Hf2ZrSe (space group Cmcm)
functional: r²SCAN
average Bader charge of Hf: 0.36 e
average Bader charge of Zr: 0.92 e
average Bader charge of Se: -1.64 e

Y4AlSbS9 (space group #41)
functional: r²SCAN
average Bader charge of Y: 2.05 e
average Bader charge of Al: 2.35 e
average Bader charge of Sb: 1.24 e
average Bader charge of S: -1.31 e

Sc6Mg2CO (space group Fm-3m)
functional: r²SCAN
average Bader charge of Sc: 1.08 e
average Bader charge of Mg: -1.17 e
average Bader charge of C: -2.54 e
average Bader charge of O: -1.59 e

C15H12FN3O2 (space group #2)
functional: r2SCAN+rVV10
average Bader charge of C: 0.36 e
average Bader charge of H: 0.14 e
average Bader charge of O: -1.19 e
average Bader charge of N: -1.32 e
average Bader charge of F: -0.69 e

W3MoTe4Se4 (space group P-6m2)
functional: r2SCAN+rVV10
average Bader charge of W: 0.86 e
average Bader charge of Mo: 1.10 e
average Bader charge of Te: -0.33 e
average Bader charge of Se: -0.59 e

MnRhCu14 (space group #38)
functional: r²SCAN
average Bader charge of Mn: 0.73 e
average Bader charge of Rh: -0.59 e
average Bader charge of Cu: -0.01 e

CsK(OH)I (space group #11)
functional: r2SCAN+rVV10
average Bader charge of Cs: 0.81 e
average Bader charge of K: 0.84 e
average Bader charge of O: -1.34 e
average Bader charge of H: 0.50 e
average Bader charge of I: -0.80 e

ScHf3P4 (space group #13)
functional: r²SCAN
average Bader charge of Sc: 1.64 e
average Bader charge of Hf: 1.83 e
average Bader charge of P: -1.78 e

KIn5S8 (space group C2/m)
functional: r²SCAN
average Bader charge of K: 0.86 e
average Bader charge of In: 1.42 e
average Bader charge of S: -1.00 e

ScRhIrAl (space group F-43m)
functional: r²SCAN
average Bader charge of Sc: 1.60 e
average Bader charge of Rh: -1.31 e
average Bader charge of Ir: -2.19 e
average Bader charge of Al: 1.91 e

C16H13Cl2P (space group #2)
functional: r2SCAN+rVV10
average Bader charge of C: -0.07 e
average Bader charge of H: 0.05 e
average Bader charge of P: 1.59 e
average Bader charge of Cl: -0.57 e

Y5Rh2Te2 (space group #64)
functional: r2SCAN+rVV10
average Bader charge of Y: 1.57 e
average Bader charge of Rh: -2.43 e
average Bader charge of Te: -1.50 e

SrCaAu2Sb2 (space group #164)
functional: r2SCAN+rVV10
average Bader charge of Sr: 1.45 e
average Bader charge of Ca: 1.47 e
average Bader charge of Au: -0.91 e
average Bader charge of Sb: -0.54 e

BaMg4In2 (space group #136)
functional: r²SCAN
average Bader charge of Ba: 1.16 e
average Bader charge of Mg: 1.04 e
average Bader charge of In: -2.67 e

Y3Cu2Ag3 (space group #189)
functional: r²SCAN
average Bader charge of Y: 1.65 e
average Bader charge of Cu: -1.15 e
average Bader charge of Ag: -0.88 e

Sc2W4Ge3C3 (space group #15)
functional: r²SCAN
average Bader charge of Sc: 1.58 e
average Bader charge of W: 1.05 e
average Bader charge of Ge: -0.74 e
average Bader charge of C: -1.73 e